At the rev-vdW-DF2//r2SCAN+rVV10 level, the reaction Zr* + F* + CH3COOH(g) → Zr(CH3COO)* + HF(g) at a top Zr atom (originally bonded to 6 F; already out on the surface, 6.4 Å from its lattice site) on fluorinated monoclinic ZrO2(-111), with 18.0 F per nm² (in a rebuilt form of the surface, 1.33 nm² cell) (remark: not checked against measurements; the surface has many rebuilt forms, and lower ones may exist; the surface is metastable, as it has a lower form) shows a reaction energy of the ligand's uptake of -0.38 eV.
According to HSE06-D3(BJ)//r2SCAN+rVV10, the reaction Al* + NMe3(g) → Al(NMe3)* at a top Al atom (originally bonded to 6 F) on six-coordinate site of α-AlF3(01-12) (1.92 nm² supercell) (remark: not checked against measurements; a state may be metastable) has a reaction energy of the ligand's uptake of -1.54 eV.
According to r2SCAN+rVV10, the reaction Zr(HCOO)3* + F* + HCOOH(g) → Zr(HCOO)4* + HF(g) at the added Zr atom (originally bonded to 6 F) on β-ZrF4(100) slab with one ZrF4 unit added (1.54 nm² supercell) (remark: not checked against measurements) has a reaction energy of the ligand's uptake of 0.12 eV.
At the HSE06-D3(BJ)//r2SCAN+rVV10 level, the reaction Ti(Me2amd)2* + H(Me2amd)(g) → Ti(Me2amd)3* + H* (on O) (Me2amd = N,N'-dimethylacetamidinate) at a top Ti atom (originally bonded to 5 O) on bare (110) surface of rutile TiO2 (1.15 nm² supercell) (remark: not checked against measurements; a state may be metastable; crowded by its periodic images; sensitive to the slab's thickness) shows a reaction energy of the ligand's uptake of 0.61 eV.
At the rev-vdW-DF2//r2SCAN+rVV10 level, the reaction Hf(acac)* + F* + Sn(acac)2(g) → Hf(acac)2* + SnF(acac)(g) at a top Hf atom (originally bonded to 6 F) on amorphous HfOF2 (1.39 nm² cell) (remark: not checked against measurements; a state may be metastable; one site of one small amorphous model) shows a reaction energy of the ligand's uptake of -0.40 eV.
At the RPBE//r2SCAN+rVV10 level, the reaction La(tfac)2* + Cl* + Htfac(g) → La(tfac)3* + HCl(g) (tfac = trifluoroacetylacetonate) at a top La atom (originally bonded to 8 Cl) on LaCl3 surface with (10-10) orientation (1.96 nm² supercell) (remark: not checked against measurements) shows a reaction energy of the ligand's uptake of 0.98 eV.
At the ωB97M-V//r2SCAN+rVV10 level, the reaction Mg* + F* + NH3(g) → Mg(NH2)* + HF(g) at a top Mg atom (originally bonded to 5 F) on MgF2 surface with (110) orientation (1.58 nm² supercell) (remark: not checked against measurements; a state may be metastable) shows a reaction energy of the ligand's uptake of 1.76 eV.
According to RPBE//r2SCAN+rVV10, the reaction ScI2* + F* + SiI4(g) → ScI3* + SiFI3(g) at a top Sc atom (originally bonded to 6 F) on ScF3(100) surface at a six-coordinate site (1.62 nm² supercell) (remark: not checked against measurements; a state may be metastable) has a reaction energy of the ligand's uptake of 1.18 eV.
At the rev-vdW-DF2//r2SCAN+rVV10 level, the reaction Ga(NH2)* + F* + NH3(g) → Ga(NH2)2* + HF(g) at a top Ga atom (originally bonded to 5 F) on GaF3(01-12) (5-fold-coordinated site) (2.01 nm² supercell) (remark: not checked against measurements; a state may be metastable) shows a reaction energy of the ligand's uptake of 0.07 eV.
At the ωB97M-V//r2SCAN+rVV10 level, the reaction Al(Me2amd)2* + F* + H(Me2amd)(g) → Al(Me2amd)3* + HF(g) (Me2amd = N,N'-dimethylacetamidinate) at a top Al atom (originally bonded to 3 F and 3 O) on fluorinated α-Al2O3(0001) with 10.2 F/nm² (reconstructed surface, 1.37 nm² cell) (remark: not checked against measurements; a state may be metastable; the surface has many rebuilt forms, and lower ones may exist) shows a reaction energy of the ligand's uptake of 1.12 eV.
According to rev-vdW-DF2//r2SCAN+rVV10, the reaction Zr* + F* + iPrOH(g) → Zr(OiPr)* + HF(g) at a top Zr atom (originally bonded to 6 F) on β-ZrF4(100) (1.54 nm² cell) (remark: not checked against measurements) has a reaction energy of the ligand's uptake of -0.19 eV.
According to r2SCAN+rVV10, the reaction Y(OCH3)2* + CH3OH(g) → Y(OCH3)3* + H* (on O) at a top Y atom (originally bonded to 5 O) on clean (111) surface of bixbyite Y2O3 (1.94 nm² supercell) (remark: not checked against measurements) has a reaction energy of the ligand's uptake of -1.99 eV.